crystal	case	functional	remark	energy relative to the bulk rutile (P42/mnm) phase and free H2O at 0 K [meV per cation]	energy of the crystal that it was cut from relative to the bulk rutile (P42/mnm) phase [meV per cation]
a free-standing (001) film of 6 cation layers cut from α-PbO2-type (Pbcn) TiO2	indexed on a 4.5 × 5.5 × 4.9 Å cell, 2×1 cell, with 3 H2O taken up on each face per 50 Å² cell	r2SCAN on r2SCAN+rVV10 geometries	not checked against measurements; these methods wrongly put other TiO2 phases below rutile	-4.6	-19.5